[vdW-DF-cx] LiGeN in P3m1, no. 156: magnetization M = 0.00 μ_B/atom
[r2SCAN] RuPO4 in Cmcm, no. 63: ΔEf = -1.73 eV per atom
[r2SCAN] UTh2Sb2As3 in P4/nmm, no. 129: crystal density = 9.10 g/cm3, energy relative to competing phases = 28 meV per atom, E_coh = 5.02 eV per atom, electronic density of states at the Fermi level N(EF) = 0.24 per eV per atom
[PBE] Ge5B2O13 in C2: crystal density = 1.70 g/cm3, energy relative to competing phases = 34 meV per atom, E_coh = 5.34 eV per atom